According to HSE06, a Cd atom occupying a Zn lattice site (CdZn) in Sb3Ti2Zn (P-4m2, #115) (1 out of 4) has a D(E) averaged from about 0.4 eV below to about 0.4 eV above E_F of 0.477 states/eV per atom. At the vdW-DF2 level, a Fe atom occupying a Ni lattice site (FeNi) (site 1 of 4) in Ge3Ni4SiTi4 (Pm, #6) (1 out of 8) shows a D(E) averaged from about 0.4 eV below to about 0.4 eV above E_F of 0.676 states/eV per atom, a spin polarization near the Fermi level of -3.91 %, a cell spin magnetic moment of 1.028 Bohr magnetons and a maximum spin magnetic moment on a single atom of 0.868 Bohr magnetons. According to PBEsol, Si substituting for Ge in Hf3Ti2Ge3 (P63/mcm) (1 in 12) has a D(E) averaged from about 0.4 eV below to about 0.4 eV above E_F of 0.554 states/eV per atom. According to MS-PBEl, Hf3In3Ti2 (P63/mcm, #193) has a D(E) averaged from about 0.4 eV below to about 0.4 eV above E_F of 1.009 states/eV per atom. According to SG4, a Ni atom occupying a Zn lattice site (NiZn) in NSr3Zn (R-3m, #166) (1 out of 7) has a D(E) averaged from about 0.4 eV below to about 0.4 eV above E_F of 0.755 states/eV per atom. At the r²SCAN level, a Cd atom occupying an Au lattice site (CdAu) in AuRh2Y5 (Fmmm, #69) (1 out of 4) shows a D(E) averaged from about 0.4 eV below to about 0.4 eV above E_F of 0.826 states/eV per atom. According to N12, Pd substituting for Ru in NbRu2Al (Fm-3m) (1 in 16) has a D(E) averaged from about 0.4 eV below to about 0.4 eV above E_F of 0.306 states/eV per atom. At the r²SCAN level, I substituting for Se (5-fold site) in Pd3Se4 (P-1) (1 in 20) shows a D(E) averaged from about 0.4 eV below to about 0.4 eV above E_F of 0.477 states/eV per atom. According to LDA, Si substituting for C in Mo5Ge3C (P63/mcm) (1 in 4) has a D(E) averaged from about 0.4 eV below to about 0.4 eV above E_F of 0.787 states/eV per atom. At the r²SCAN level, Ag substituting for Zn (site 2 of 2) in CaAu6Zn6 (C2/m) (1 in 12) shows a D(E) averaged from about 0.4 eV below to about 0.4 eV above E_F of 0.282 states/eV per atom. At the WC level, a Ge atom occupying a C lattice site (GeC) (site 2 of 4) in C7Nb3Ta4 (R-3m, #166) (14.3% Ge-doped) shows a D(E) averaged from about 0.4 eV below to about 0.4 eV above E_F of 0.415 states/eV per atom. At the PBEsol level, a neutral C vacancy (VC) (next to 4 Sn) in CGe3Si2Sn2 (Cmm2, #35) (32-atom supercell) shows a D(E) averaged from about 0.4 eV below to about 0.4 eV above E_F of 0.193 states/eV per atom. At the r²SCAN+D3(BJ) level, a Bi atom occupying a Pt lattice site (Bi_Pt) (site 1 of 2) in Pt3S8V (P-3m1, #164) (1 out of 9) shows a D(E) averaged from about 0.4 eV below to about 0.4 eV above E_F of 0.300 states/eV per atom, a spin polarization near the Fermi level of 62.12 % and a maximum spin magnetic moment on a single atom of 1.393 Bohr magnetons. At the LDA level, a neutral O interstitial (O_i) in Hf2Se3Te (C2/m, #12) (24-atom supercell) shows a D(E) averaged from about 0.4 eV below to about 0.4 eV above E_F of 0.131 states/eV per atom. According to OFR2, a neutral Ag vacancy (14-fold site) in Sc4ZrAg3 (P4/mmm) (32-atom cell) has a D(E) averaged from about 0.4 eV below to about 0.4 eV above E_F of 1.096 states/eV per atom. At the HSE06 level, a neutral Cu-on-Zn antisite (next to 4 Ir and 8 Zn) in Ir2CuZn5 (I4/mmm) (32-atom cell) shows a D(E) averaged from about 0.4 eV below to about 0.4 eV above E_F of 0.245 states/eV per atom.